The (101) surface of Hf2Si (I4/mcm) (10.0 Å film) was studied in SCAN, where its work function equals 3.5 eV.

Within GGA-PBEsol, the F<sub>O</sub> defect (6-fold site) in tetragonal RuTiSr<sub>2</sub>O<sub>6</sub> (#87) (8.33% F doping) is found to have a density of states within about 0.4 eV of the Fermi level of 0.310 states/eV per atom, a spin polarisation near the Fermi level of -47.95 %, a net spin moment of the cell of 2.947 μB and a largest spin moment on one atom of 1.191 μB.